r²SCAN gives UWCN (space group Pnma) (no spin) a ΔHf of -0.8 eV per atom.

r²SCAN gives titanium monohydride (TiH) (space group F-43m) a ΔHf of -0.3 eV per atom.

r²SCAN+U predicts that Li3Co2Fe2O8 (space group C2/m) has a ΔHf of -1.6 eV per atom.

HSE gives NaRaSeF (space group P4/nmm) a ΔHf of -2.4 eV per atom.

GGA-PBE predicts that BaAlGeBi (space group I4/mmm) has a ΔHf of -0.5 eV per atom.

HSEsol predicts that CsInSnCl6 (space group P2_12_12_1) has a ΔHf of -1.4 eV per atom.

r²SCAN gives Ta4AlC3 MAX phase a ΔHf of -0.6 eV per atom.

r²SCAN gives Mg3Au (space group I-4) a ΔHf of -0.4 eV per atom.